Calculated properties

| Compound | Space group | System | Theory | Remark | Result |
|---|---|---|---|---|---|
| NiMo3Si4 | R3, No. 146 | - | r2SCAN | - | atomic volume 14 Å^3/atom |
| Zn2Pt2ScBa3O3 | P4/nmm, No. 129 | - | r2SCAN | the magnetic order is undecided | net magnetic moment μ 0.0 μB per atom |
| WTl4TeO12 | P321, No. 150 | - | r²SCAN+rVV10 | - | bulk elastic modulus 140 GPa |
| VS2(1 1 0) surface | I-4m2, No. 119 | - | r2SCAN | - | WF 5.7 eV |
| V2W3O14 | R-3m | - | r²SCAN+rVV10 | - | atomic volume 14 Å^3/atom |
| LuK3F6 | Ia-3, No. 206 | - | r2SCAN | - | atomic volume 20 Å^3/atom |
| InMgCsTe3 | Cmcm, No. 63 | - | a learned potential, on a structure that the potential relaxed and DFT didn't | - | mean atomic volume of the structure optimised with a machine-learned potential and not with DFT 35.71 Å^3/atom; ΔEf with both energy and relaxation from an ML potential instead of DFT -0.910 eV per atom; MLP-predicted formation energy with respect to competing phases for a structure relaxed by the MLP only, without DFT 38 meV atom⁻¹ |
| Ta2Hg2O7 | Imma, No. 74 | - | HSE06 | - | net magnetic moment μ 0.0 μB per atom |
| Nb3TiS6(0001) surface | P6_322, No. 182 | slab: large | r2SCAN | - | meta-GGA (r2SCAN) adsorption energy for *H -0.41 eV |
| NH4TlGe2Cl6 | P2_1, No. 4 | - | r²SCAN+rVV10 | - | calculated minimum vertical gap between the valence and conduction bands 3.46 eV |
| Ac2CuO4 | I4/mmm | - | r2SCAN | - | mass per unit volume 9.21 g cm⁻³; energy above the lowest-energy combination of other phases 22 meV atom⁻¹; cohesive energy of the solid 5.99 eV per atom |
| Mn3Pb2O8 | C2/m, No. 12 | - | r²SCAN+U | - | calculated minimum vertical gap between the valence and conduction bands 1.58 eV |
| TaHfC2 | R-3m, No. 166 | - | HSE06 | - | atomic volume 12 Å^3/atom |
| Ti3Sc2Si4 | P4_12_12, No. 92 | - | r2SCAN | - | shear modulus μ 91 GPa; Young's modulus (Y) 222 GPa |
| ordered RbCuTe0.5S0.5 | Immm, No. 71 | - | r2SCAN | - | net magnetic moment μ 0.0 μB per atom |
| AgCu2TaTe2Se2 | Cmm2 | interstitial H | the study of a defect in HSE06 (with r²SCAN's lattice and size correction) | - | EC − ED (HSE06) 1.19 eV; defect acceptor charge transition level (CTL) relative to EV from the HSE06 hybrid functional 0.74 eV; deepest defect level from the nearest band edge (HSE06) 0.74 eV; HSE06 defect formation energy of interstitial hydrogen in the +1 charge state (Fermi level at the VBM, H2 gas reservoir) 1.53 eV |